Simulation summary

| formula | symmetry | system | theory | remark | result |
|---|---|---|---|---|---|
| SrLa4Ag5 | P4/mmm | (110) surface, 8.0 Å film | HSE06 hybrid DFT | - | near-Fermi-level density of states (DOS, window half-width ≈ 0.2 eV) 0.791 states/eV per atom |
| GdNbO4 | C2/c | (010) surface, 11.0 Å film | HSE06 hybrid DFT | - | net spin moment 1.17 μ_B/atom |
| tetragonal Ba4In2O | I41/amd, #141 | (001) face, 15.2 Å film | HISS | - | computed bandgap energy 0.00 eV |
| monoclinic RbCuO2 | C2/c, #15 | (100) face, 9.6 Å film | HSE06 hybrid DFT | - | electron affinity 4.20 eV |
| monoclinic YScGe2O7 | C2, #5 | neutral vacant Ge site, 33-atom cell | DFT-LDA | - | net spin magnetization integrated over the cell 4 Bohr magnetons; largest local spin magnetic moment μ_spin 0.881 Bohr magnetons |
| triclinic FrAgSnCl5F | P1, #1 | - | r2SCAN meta-GGA | - | θD^el 115.4 K |
| tetragonal MgVCo2 | P4/mmm, #123 | (110) face, 8.1 Å film | r2SCAN+rVV10 | doubtful | net spin moment 0.25 μ_B/atom |
| tetragonal Zr5C2N3 | I4/mmm, #139 | (110) face, 4.6 Å film | DFT (PBEsol) | - | work function Φ 2.53 eV |